Within the study of doping limits (r²SCAN+rVV10, against HSE06's band edges), CuGeAsS in Pmn21 is found to have a p-type doping limit relative to the valence band maximum of -0.97 eV and an n-type doping limit below the conduction band minimum of 0.03 eV.
ZnAlAsS in Pca2₁, no. 29 was studied in the study of doping limits (r²SCAN, against HSE06's band edges), where its p-type doping limit relative to the valence band maximum equals 0.62 eV and its n-type doping limit below the conduction band minimum equals 0.91 eV.
ordered AgIn₀.₅Ga₀.₅S₂ in I4̄, no. 82 was studied in the study of doping limits (r²SCAN, against HSE06's band edges), where its p-type doping limit relative to the valence band maximum equals 0.11 eV, its n-type doping limit below the conduction band minimum equals 0.19 eV and its larger of the n-type and p-type doping limits equals 0.19 eV.
Within the study of doping limits (r²SCAN, against HSE06's band edges), MgHgTe2 in I-42d is found to have a p-type doping limit relative to the valence band maximum of 0.13 eV, an n-type doping limit below the conduction band minimum of 0.04 eV and a larger of the n-type and p-type doping limits of 0.13 eV.
Within the study of doping limits (r²SCAN+rVV10, against HSE06's band edges), AgMgGaTe₃ in I4̄2d, no. 122 is found to have a p-type doping limit relative to the valence band maximum of 0.42 eV and an n-type doping limit below the conduction band minimum of 0.625 eV.
Within the study of doping limits (r²SCAN, against HSE06's band edges), SrSnTeO₆ in P312, no. 149 is found to have a p-type doping limit relative to the valence band maximum of 1.91 eV.
Within the study of doping limits (r²SCAN+rVV10, against HSE06's band edges), AgTeO3 in P21/m is found to have a p-type doping limit relative to the valence band maximum of 0.96 eV.
Within the study of doping limits (r²SCAN, against HSE06's band edges), Li₄Bi₂O₅ in P1̄, no. 2 is found to have a p-type doping limit relative to the valence band maximum of 1.07 eV.
Ca₂Ge₃O₈ in C2/m, no. 12 was studied in the study of doping limits (r²SCAN, against HSE06's band edges), where its p-type doping limit relative to the valence band maximum equals 1.05 eV and its n-type doping limit below the conduction band minimum equals 0.25 eV.
K2SrTa2O7 in I4/mmm was studied in the study of doping limits (r²SCAN, against HSE06's band edges), where its p-type doping limit relative to the valence band maximum equals 1.29 eV.
Within the study of doping limits (r²SCAN, against HSE06's band edges), ZrGeO₄ in I4₁/amd, no. 141 is found to have a p-type doping limit relative to the valence band maximum of 1.36 eV and an n-type doping limit below the conduction band minimum of 1.17 eV.
GaSb was studied in the study of doping limits (r²SCAN+rVV10, against HSE06's band edges), where its p-type doping limit relative to the valence band maximum equals -0.85 eV, its n-type doping limit below the conduction band minimum equals -0.12 eV and its minimum of the electron and hole doping limits equals -0.85 eV.
Within the study of doping limits (r²SCAN, against HSE06's band edges), Zn₃BeTe₄ in I4̄2m, no. 121 is found to have a p-type doping limit relative to the valence band maximum of -0.64 eV and an n-type doping limit below the conduction band minimum of 0.94 eV.
Within the study of doping limits (r²SCAN+rVV10, against HSE06's band edges), ScIn₃S₆ in I4₁/amd, no. 141 is found to have a p-type doping limit relative to the valence band maximum of 0.93 eV, an n-type doping limit below the conduction band minimum of -0.31 eV and a larger of the n-type and p-type doping limits of 0.93 eV.
Within the study of doping limits (r²SCAN, against HSE06's band edges), Zr₅Ti₇O₂₄ in Pc, no. 7 is found to have a p-type doping limit relative to the valence band maximum of 1.73 eV.
NaCuSe₂ in P2₁/c, no. 14 was studied in the study of doping limits (r²SCAN, against HSE06's band edges), where its p-type doping limit relative to the valence band maximum equals -0.50 eV.
BaZnSiO₄ in P6₃, no. 173 was studied in the study of doping limits (r²SCAN, against HSE06's band edges), where its p-type doping limit relative to the valence band maximum equals 1.87 eV.
Within the study of doping limits (r²SCAN, against HSE06's band edges), LaN in I4mm is found to have a p-type doping limit relative to the valence band maximum of 0.66 eV and an n-type doping limit below the conduction band minimum of -1.874 eV.
CdAlSbSe in I212121 was studied in the study of doping limits (r²SCAN, against HSE06's band edges), where its p-type doping limit relative to the valence band maximum equals 0.64 eV and its n-type doping limit below the conduction band minimum equals -0.04 eV.
La₃InTe₆ in Cmc2₁, no. 36 was studied in the study of doping limits (r²SCAN, against HSE06's band edges), where its p-type doping limit relative to the valence band maximum equals 0.03 eV.
ordered CdSn₀.₅Ge₀.₅P₂ in I4̄, no. 82 was studied in the study of doping limits (r²SCAN+rVV10, against HSE06's band edges), where its p-type doping limit relative to the valence band maximum equals 0.15 eV and its n-type doping limit below the conduction band minimum equals -0.05 eV.
Within the study of doping limits (r²SCAN, against HSE06's band edges), ZrO₂ in P4₂/nmc, no. 137 is found to have a p-type doping limit relative to the valence band maximum of 1.96 eV.
Mg2CdS3 in Cmc21 was studied in the study of doping limits (r²SCAN, against HSE06's band edges), where its p-type doping limit relative to the valence band maximum equals 0.32 eV and its n-type doping limit below the conduction band minimum equals -0.17 eV.
Within the study of doping limits (r²SCAN+rVV10, against HSE06's band edges), GeSbSe in C2/m is found to have a p-type doping limit relative to the valence band maximum of -0.08 eV.